Simulation summary

r²SCAN + transition-state theory run on V_O in low-density a-InGaZnO4 (5.24 g/cm³), model 7 (168 atoms/cell) (remark: a learned potential made the glass; not checked against measurements; corrected for the glass's own relaxation; a lower path may be missing) finished: Ea from an Arrhenius fit of the defect diffusivity over 100–400 °C, charge state +2 = 1.48 eV, Arrhenius pre-exponential of the diffusivity as log10(D0 in cm²/s), q = +2, T = 100–400 °C = -0.3
HSE06 + transition-state theory with r²SCAN prefactors run on interstitial H in amorphous Ga2O3, mean over samples (remark: a learned potential made the glass; the activation energy is too high, to judge by measurements) finished: Ea from an Arrhenius fit of the defect diffusivity over 100–400 °C, charge state +1 = 1.30 eV
HISS + transition-state theory with r²SCAN prefactors run on interstitial H in amorphous In-Ga-Zn oxide (In:Ga:Zn = 2:1:2), 161-atom sample no. 2 (remark: a learned potential made the glass; the activation energy is too high, to judge by measurements; the highest saddle's energy is only estimated) finished: Ea from an Arrhenius fit of the defect diffusivity over 100–400 °C, charge state +1 = 1.66 eV, Arrhenius pre-exponential of the diffusivity as log10(D0 in cm²/s), q = +1, T = 100–400 °C = -1.0
HISS + transition-state theory with r²SCAN prefactors run on interstitial H in amorphous In-Ga-Zn oxide (In:Ga:Zn = 1:3:6), 154-atom sample no. 1 (remark: a learned potential made the glass; the activation energy is too high, to judge by measurements) finished: Ea from an Arrhenius fit of the defect diffusivity over 100–400 °C, charge state +1 = 1.22 eV, Arrhenius pre-exponential of the diffusivity as log10(D0 in cm²/s), q = +1, T = 100–400 °C = -1.6
r²SCAN + transition-state theory run on V_O in amorphous In-Zn-O (In:Zn = 1:1 at. ratio), sample mean (remark: a learned potential made the glass; not checked against measurements) finished: Ea from an Arrhenius fit of the defect diffusivity over 100–400 °C, charge state +2 = 1.13 eV
DD-PBE0 + transition-state theory with r²SCAN prefactors run on H_i defect in amorphous In-Ga-Zn oxide, cation ratio In:Ga:Zn = 2:1:3, model 2 (162 atoms/cell) (remark: a learned potential made the glass; the activation energy is too high, to judge by measurements) finished: Ea from an Arrhenius fit of the defect diffusivity over 100–400 °C, charge state +1 = 1.14 eV, Arrhenius pre-exponential of the diffusivity as log10(D0 in cm²/s), q = +1, T = 100–400 °C = -1.2
HSE06 (relaxed in HSE06) + transition-state theory with r²SCAN prefactors run on oxygen vacancy in amorphous In–Ga–Zn–O (In:Ga:Zn = 1:1:2), model 6 (162 atoms/cell) (remark: a learned potential made the glass; not checked against measurements) finished: Ea from an Arrhenius fit of the defect diffusivity over 100–400 °C, charge state +2 = 1.07 eV, Arrhenius pre-exponential of the diffusivity as log10(D0 in cm²/s), q = +2, T = 100–400 °C = -1.6
HISS + transition-state theory with r²SCAN prefactors run on V_O in amorphous In-Zn-O (In:Zn = 2:1 at. ratio), model 4 (168 atoms/cell) (remark: a learned potential made the glass; not checked against measurements) finished: Ea from an Arrhenius fit of the defect diffusivity over 100–400 °C, charge state +2 = 1.44 eV, Arrhenius pre-exponential of the diffusivity as log10(D0 in cm²/s), q = +2, T = 100–400 °C = -0.1
DD-PBE0 + transition-state theory with r²SCAN prefactors run on interstitial H in amorphous In-Ga-Zn oxide (In:Ga:Zn = 3:1:2), 168-atom sample no. 1 (remark: a learned potential made the glass; the activation energy is too high, to judge by measurements) finished: Ea from an Arrhenius fit of the defect diffusivity over 100–400 °C, charge state +1 = 0.91 eV, Arrhenius pre-exponential of the diffusivity as log10(D0 in cm²/s), q = +1, T = 100–400 °C = -2.7
DD-PBE0 + transition-state theory with r²SCAN prefactors run on oxygen vacancy in amorphous In–Ga–Zn–O (In:Ga:Zn = 2:3:1), sample mean (remark: a learned potential made the glass; not checked against measurements) finished: Ea from an Arrhenius fit of the defect diffusivity over 100–400 °C, charge state +2 = 1.53 eV
DD-PBE0 + transition-state theory with r²SCAN prefactors run on an O vacancy in amorphous In-Zn oxide (In:Zn = 1:5), 150-atom sample no. 1 (remark: a learned potential made the glass; not checked against measurements; corrected for the glass's own relaxation) finished: Ea from an Arrhenius fit of the defect diffusivity over 100–400 °C, charge state +2 = 1.17 eV, Arrhenius pre-exponential of the diffusivity as log10(D0 in cm²/s), q = +2, T = 100–400 °C = -0.6
HISS + transition-state theory with r²SCAN prefactors run on interstitial H in amorphous In-Ga-Zn oxide (In:Ga:Zn = 10:1:1), 177-atom sample no. 5 (remark: a learned potential made the glass; the activation energy is too high, to judge by measurements) finished: Ea from an Arrhenius fit of the defect diffusivity over 100–400 °C, charge state +1 = 1.63 eV, Arrhenius pre-exponential of the diffusivity as log10(D0 in cm²/s), q = +1, T = 100–400 °C = -0.7